| Formula | Symmetry | System | Functional | Remark | Result |
|---|---|---|---|---|---|
| rutile SnO2 | P4_2/mnm | aluminum–indium complex (Al_{Sn}–In_{Sn}), charge -1, spin 1/2, about Cs symmetry, nucleus: Sn with 6 O at 2.02 to 2.11 Å, 3.72 Å from the atom with the most spin | HSE | the isotropic part lacks core polarization | smallest-magnitude principal value of the ¹¹⁹Sn hyperfine tensor 15.3 MHz; A(¹¹⁹Sn) principal value (middle in magnitude) 16.3 MHz; largest-magnitude principal value of the ¹¹⁹Sn hyperfine tensor 16.7 MHz |
| α-quartz SiO2 | - | zirconium–copper complex (Zr_{Si}–Cu_{i}), charge +2, spin 1/2, about C1 symmetry, nucleus: Cu with 4 O at 1.88 to 2.28 Å, part of the defect and with the most spin | PBEsol on HSE06 geometries | not checked against measurements; the sign means little, as η is near 1 | e²Qq/h for ⁶³Cu 51.7 MHz |
| fluorinated monoclinic HfO2(-111) surface (18.3 F/nm²) | - | O atom (bonded to C and Si, and to Hf of the surface) of intact adsorbed SiMe3(OMe), surface concentration Γ = 0.76 nm⁻² | r2SCAN ΔSCF on r2SCAN+rVV10 geometries | not checked against measurements; the surface is metastable, as it has a lower form; a bond of the surface opens | core-level O 1s binding-energy shift (relative to O bonded to C and Si in gaseous SiMe3(OMe)) 2.57 eV; initial-state part of the O 1s shift (relative to O bonded to C and Si in gaseous SiMe3(OMe)) 4.09 eV; final-state (screening) part of the O 1s shift (relative to O bonded to C and Si in gaseous SiMe3(OMe)) -1.52 eV |
| the aqueous cleavage of the Ge-Si bond of Ge(SiH3)(OH)F-SiH3 (a cluster model of SiGe) by HF2⁻ | - | 3 further explicit waters, etchant at 1 mol/L, associative path | ωB97M-V/C-PCM//B3LYP-D4 | this method missed its lab check; the change with temperature is unreliable; ωB97M-V's barriers for Ge and SiGe are far above those from measured etch rates | base-10 logarithm of the per-bond Eyring rate in s⁻¹ at 80 °C and an etchant concentration of 1 mol L⁻¹ -9.9 |
| Ge4SeS3 | P-1 | arsenic-for-selenium substitution, alloy with ordered site occupancies | HSE | not checked against measurements | ε(0/1-) − Ev 0.30 eV; Ec − ε(0/1-) 1.33 eV |
| H2(ads) → 2 H(ads) on the Ru(0001) surface with a preadsorbed Me-amd coverage of 1.9 nm⁻² | - | 1.59 nm² cell, Me-amd: N,N'-dimethylacetamidinate | r2SCAN+rVV10//rev-vdW-DF2 | not checked against measurements | energy change of the surface reaction, each species adsorbed on its own -0.47 eV |
| bixbyite In2O3 | Ia-3 | nitrogen–zinc complex (N_{O}–Zn_{In}), minimum-energy configuration at every charge state | r²SCAN | its two charges lie on unlike sites or axes; not checked against measurements | ε(3+/2+) − Ev 0.31 eV; pressure coefficient of the (+3/+2) transition level relative to the valence band maximum -37 meV/GPa; pressure coefficient of the (+3/+2) transition level relative to the conduction band, as depth below the CBM 70 meV/GPa |
| amorphous HfO2 film on a monolayer of WSe2 | - | O atom (bonded to 1 H at 0.97 Å and 3 Hf at 2.10 to 2.67 Å; bonded to the added H; 2.7 Å into the amorphous HfO2 from the interface) at interstitial H (charge +1; 1.7 Å into the amorphous HfO2 from the interface) in a stack | HSE06 ΔSCF on HSE06+D3(BJ) geometries | atoms' shifts narrowly missed their lab check; one small model of the interface; includes a wider rearrangement of the stack | ΔEB(O 1s) referenced to the average line position inside the a-HfO2 layer without the defect 1.86 eV |
| bare GaAs(110) | - | etch step *GaCl + HCl(g) → *GaCl-Cl + H (on 1 As), where Cl is shared with Ga (HCl splitting its H-Cl bond; once the site has reacted with 1 HCl), 1.35 nm² cell | r2SCAN+rVV10 | the molecule first splits at other atoms; the saddle covers only a later part of the step | Ga-Cl distance at the transition state (a bond that the reaction forms) 2.84 Å; scissile Cl–H bond length in the transition structure 3.03 Å |
| Ta diffusion along the Σ3 (112)[1-10] symmetric tilt grain boundary in fcc Rh | - | - | GGA-PBEsol | the same calculation in r2SCAN missed its lab check | diffusion activation energy along [1-10], including any defect formation 2.85 eV; diffusion activation energy along [11-1], including any defect formation 2.98 eV; change in diffusion activation energy from bulk to boundary (direction of lowest activation energy) -1.20 eV; activation energy in the easiest direction minus the bulk value, plus the segregation energy -1.31 eV |
| Cu on Ga's site near the interface of amorphous Al2O3 on amorphous InGa3Zn2O8 | - | 0.4 Å into the amorphous InGa3Zn2O8 from interface 1, at a site bonded to 4 O | HSE | one site in one model | total spin magnetisation in charge state +1 1 μ_B; Cu–O bond length, the shortest bond of the Cu atom, in charge state +1 1.889 Å; Q(Cu) from IAO analysis, charge state +1 1.28 e; highest Hirshfeld atomic spin density, on Cu, q = +1 0.69 μ_B |
| HfZrO4 | Pc | W on Hf's site next to Y on Zr's site, an ordered alloy, in its lowest form at each charge | HSE | not checked against measurements | trace of the relaxation volume tensor for q = +1, EF at the VBM 2.9 Å3; Ω_rel for q = +1 with EF at the conduction-band minimum 4.6 Å3; dE_f/dε_∥ ((001) biaxial strain, tension positive, charge state +1, EF = E_VBM) -63 meV/%; strain coefficient of the formation energy for uniaxial stress along [100], tension positive, charge state q = +1, EF = VBM -57 meV/% |
| the gas-phase reaction MoOCl4 + Si(OOH)(OSiH3)3 → Mo(OOSi(OSiH3)3)(OH)Cl4 | - | second reactant: a molecular model of a hydroperoxide; surface modeled: silica | ωB97M-V//ωB97X-D3(BJ) | not checked against measurements; the new group bends back onto the metal, which a surface may not allow | H(products) − H(reactants) at 298 K 28.9 kJ mol⁻¹ |
| amorphous HfO2 between Ti3AlC(001) electrodes | - | Hf atom (bonded to 5 O at 2.04 to 2.14 Å and 1 F at 2.28 Å; bonded to the added F; 2.9 Å into the amorphous HfO2 from the electrode's outer plane) at F on O's site (1.8 Å into the amorphous HfO2 from the electrode's outer plane) in a stack | r2SCAN ΔSCF | atoms' shifts narrowly missed their lab check; one small model of the interface; the stack's own moments are left out; without the defect, a final state screened by an electron from the metal, up to 1 eV under the poorly screened one; a final state screened by an electron from the metal, up to 1 eV under the poorly screened one; the frozen core made Hf's shifts 21% too large in test molecules | defect-induced shift in the Hf 4f binding energy of the same atom 0.11 eV |
| carbon-doped InAlP2 (P-4m2) containing 3.4×10²⁰ cm⁻³ of substitutional C_In (3.12% of that sublattice) | - | ordered (non-random) alloy, ordered array of neutral dopants, undoped-host r2SCAN cell, site point group Cs, SOC off | TASK on r2SCAN geometries | not checked against measurements; another form is close in energy, and other methods may prefer it | C contribution to the conduction band minimum 1.2 %; minority-spin CBM minus majority-spin CBM 0.013 eV |
| paraguanajuatite (Bi2Se3) | - | niobium-for-bismuth substitution | r2SCAN+rVV10 with HSE06 band edges | a further charge may be stable; this method missed its lab check | most positive stable charge state 2 e; lowest stable net charge 0.00 e |
| Zr_1 on clean AlN(10-10) | - | - | GGA-PBEsol | the same calculation in r2SCAN+rVV10 missed its lab check on barriers | Ea for hopping along the fast-diffusion direction 1.157 eV; Ea for hopping along the second-fastest diffusion direction 3.271 eV |
| interstitial B diffusion along the Σ5 (310)[001] symmetric tilt boundary of CsCl-type NiAl | - | - | RPBE | not checked against measurements | segregation energy referenced to the identical defect in bulk NiAl (negative values favor segregation) -3.10 eV |
| (0001)-oriented α-Al2O3 with a hydroxylated surface (15.3 bridging OH sites/nm²) | - | band of the antisymmetric Mo-F stretch of F bonded to Mo (mixed with the bend of OH bonded to two Al; the higher in wavenumber of 2 such; 2 modes per cell) at the reacting site after the step O-H* + MoF6 → O-MoF5* + HF, 1.4 nm² surface cell | GGA-PBEsol | the product may have lower forms | average bond length for the stretching mode 1.880 Å |
| F-covered GaN(0001) having three F atoms for each four uppermost Ga, at an adsorbed HF coverage of 7.6 nm⁻² | - | reaction HF(g) → HF(surface, split or whole), 1.05 nm² supercell | RPBE//r2SCAN+rVV10 | not checked against measurements; a rebuilt layer, which a real surface needn't reach; the polar slab has an unscreened field | mean ΔE_rxn from zero up to this coverage -0.84 eV; average reaction energy from 5.7 per nm² to this coverage -1.14 eV |
| In-Ga-Zn oxide (amorphous, 4:2:3 metal atomic ratio) | - | In atom (neighbours O at 2.11, 2.11, 2.19 and 2.29 Å; nearest metal Zn at 3.28 Å; 2.32 Å from the defect) with the most spin in its sphere at an O vacancy holding one H (charge 0; as H on metal; the missing O was bonded to 3 In; nearest metals In at 2.1 Å, In at 2.2 Å, In at 2.3 Å, Ga at 3.0 Å and Zn at 3.4 Å) | HSE06 on r2SCAN geometries | not checked against measurements; a learned potential made the glass; it may ionize in a larger cell; this method's Ga and In couplings were 30 to 70% too small in two measured radicals; the isotropic part lacks core polarization; this form is never the stable one in HSE06 | isotropic hyperfine constant A_iso of ¹¹⁵In 6285 MHz; ¹¹⁵In hyperfine interaction along the principal axis of weakest coupling 6230 MHz; second-strongest principal hyperfine coupling to the indium-115 nucleus 6246 MHz; largest-magnitude principal value of the ¹¹⁵In hyperfine tensor 6380 MHz |
| COOH adsorbed on Mo(110) precovered with 1.7 (CH3)3CN per nm² | - | 1.75 nm² cell | RPBE//rev-vdW-DF2 | the same calculation in rev-vdW-DF2 missed its lab check on clean surfaces | formation energy w.r.t. H2O(g) + CH4(g) + H2(g) 1.44 eV |
| Co(tmeda)Cl2/Si2Cl6/H2 thermal ALD process for CoSi2 on Co/Si-terminated CoSi2(110) | - | doses: 10 Pa for 2 s then 100 Pa for 10 s then 100 Pa for 10 s, with 5 s purges, tmeda: tetramethylethylenediamine | a mean-field microkinetic model on optB88-vdW//rev-vdW-DF2 (worse than guessing on published processes) | this model missed its lab check; growth from the precursor alone may be false; the model has no sink for the precursor's carbon, so any that stays limits growth; self-limited growth, off the film's composition; the amount may depend on the film's assumed reach | net number of Co atoms deposited per unit area per cycle at 300 °C 9.3 atoms/nm²; net number of Si atoms deposited per unit area per cycle at 300 °C 9.4 atoms/nm²; net number of Co atoms deposited per unit area per cycle at 400 °C 9.3 atoms/nm²; net number of Si atoms deposited per unit area per cycle at 400 °C 9.3 atoms/nm² |
| amorphous HfO2 film on a monolayer of WS2 | - | S vacancy (charge 0; 1.5 Å into the monolayer WS2 from the interface; nearest its centre are W at 2.4 Å, W at 2.4 Å and W at 2.4 Å) in a stack | PBEsol on HSE06+D3(BJ) geometries | atoms' shifts narrowly missed their lab check; one small model of the interface | W 4f ΔBE due to the defect (initial state, single atom, r = 3.9 Å from the defect centre) 0.04 eV; initial-state contribution to the defect-induced W 4f binding-energy shift ΔEB, averaged over 2 atoms at a distance of 4.0 Å from the defect center 0.04 eV; Hf 4f ΔBE due to the defect (initial state, single atom, r = 4.0 Å from the defect centre) -0.01 eV; O 1s ΔBE due to the defect (initial state, single atom, r = 4.1 Å from the defect centre) -0.01 eV |
| Si–C bond breaking by HF molecules in aqueous solution for Si(OH)3–C6H5, a cluster model of an unexposed or plasma-treated low-k dielectric film | - | 1 M etchant, +3 explicit H2O, direct reaction, no adduct formed | PBE0-D3(BJ)/SMD//B3LYP-D4 | this method missed its lab check | Gibbs free energy of activation ΔG‡ at 25 °C for the greatest climb from the reactants or any previously reached minimum 124.7 kJ mol⁻¹; base-10 logarithm of the per-bond Eyring rate in s⁻¹ at 25 °C and an etchant concentration of 1 mol L⁻¹ -9.0 |
| a-In-Ga-O (cation ratio In:Ga = 1:2) | - | H atom (of a hydroxyl; nearest O at 0.976 and 2.57 Å; its O has Ga at 2.10 Å (which has 5 O), In at 2.18 Å (5 O), In at 2.32 Å (6 O)) at interstitial H (charge -1; as a hydroxyl; nearest metals Ga at 2.5 Å, Ga at 2.6 Å, In at 2.6 Å, Ga at 2.8 Å and In at 2.8 Å) | HSE06 on r2SCAN geometries | such values missed their lab check, which had only other elements; a learned potential made the glass; metals trap two of the electrons, and in HSE06 such forms are almost never as stable as charge +1; includes a lasting rearrangement of the glass | ²H quadrupolar coupling constant (C_Q) 0.272 MHz; asymmetry parameter of the nuclear quadrupole interaction 0.05 |
| aqueous-phase scission of the silicon–oxygen bond in Si(OSiH3)F2-OSiH3 (a molecular model for SiO2) by the F⁻ ion | - | 6 additional explicit H₂O, etchant at 1 mol L⁻¹, associative reaction path | PBE0-D3(BJ)/SMD//B3LYP-D4 | this method missed its lab check; in ωB97M-V/SMD it lies below a neighboring minimum, so is no barrier from that side | free energy of the Si–F bond-forming transition state TS1 relative to the isolated reactants at 25 °C 20.5 kJ mol⁻¹ |
| c-BN | - | magnesium–vacancy complex (Mg_{B}–V_{N}), charge +1, spin 1/2, about C3v symmetry, nucleus: B with 4 N at 1.54 to 1.61 Å, 2.37 Å from the atom with the most spin, mean of 6 alike | PBEsol on HSE06 geometries | - | isotropic ¹¹B hyperfine coupling constant 4.99 MHz; ¹¹B anisotropic hyperfine constant b (A∥ = a + 2b) 1.01 MHz; boron-11 quadrupole coupling constant (QCC) 0.76 MHz; integrated spin magnetization in the atom's Voronoi volume 0.008 electrons |
| amorphous In-Ga-Zn oxide (In:Ga:Zn = 2:3:1) | - | O atom (bonded to 2 In and 2 Ga; to 1 In and 2 Ga without the defect; 2.42 Å from the defect) at interstitial H (charge -1; as H on metal; nearest metals Ga at 1.9 Å, Ga at 2.0 Å, In at 2.0 Å, Zn at 2.6 Å and In at 3.3 Å) | HSE06 on r2SCAN geometries | such values missed their lab check; a learned potential made the glass; usually not the lowest form at this charge | ¹⁷O quadrupolar coupling constant C_Q 4.46 MHz |
| the gas-phase protolysis GeClF3 + HF → GeF4 + HCl | - | - | transition-state theory with Eckart tunneling on CCSD(T)//ωB97X-D3(BJ) | the same calculation in ωB97M-V missed its lab check on rates; its basis overbinds saddles with such heavy atoms, so the barrier is probably too low | log10(k∞/cm³ molecule⁻¹ s⁻¹) at 100 °C -28.0; log10(k∞/cm³ molecule⁻¹ s⁻¹) at 200 °C -24.9; log10(k∞/cm³ molecule⁻¹ s⁻¹) at 300 °C -22.8; log10(k∞/cm³ molecule⁻¹ s⁻¹) at 400 °C -21.3 |
| Ga7AlAs8 | F-43m | scandium-for-aluminum substitution, ordered alloy, at the chemical-potential limit that minimizes the defect formation energy, μ_Sc = -3.19 eV and μ_Al = -1.25 eV referenced to the elements | r2SCAN with HSE06 band edges | not checked against measurements | formation energy in the 0 charge state with the Fermi level at the valence band maximum 1.64 eV; formation energy ΔEf with the Fermi level at the center of the bandgap 1.64 eV |
| Al3Zr | I4/mmm | interstitial F next to a vacancy of Zr, D023 structure | r²SCAN | - | Ω_rel (supercell size: 200 sites) 0.9 Å3; minimum interatomic distance between the defect atom and Al 1.90 Å; F–vacancy-centre distance 1.61 Å; Q_Bader(F), defect atom -1.07 e |